* tetragonal La2SeS (P4/mmm): rev-vdW-DF2 (remark: doubtful: it includes the strain energy of another functional's geometry) excess enthalpy over a mechanical mixture of Fm-3m LaS and Fm-3m LaSe 20.45 meV atom⁻¹